DFT results

According to optB88-vdW//rev-vdW-DF2, the reaction Si(CH3)(OC(CF3)(CHC(CF3)(O)))* → SiOC(CF3)(CHC(CF3)(O))* + CH3* on Ir(111) (remark: not checked against measurements) has a reaction energy at infinite separation of the adsorbed species of 0.75 eV.